Computed values

Crystal  Space group  Theory  c-axis electron effective mass [mₑ]  Conduction-band effective mass along b [mₑ]  a-axis electron effective mass [mₑ]
Fr2CoO3  Cmcm  r2SCAN+U  6.4  25  28